Simulation summary

Calculations on Ag5CuSn6 in P-3m1 (-1.5% biaxial strain in the (0001) plane) with vdW-DF-cx yield a volume of 22 Å^3/atom.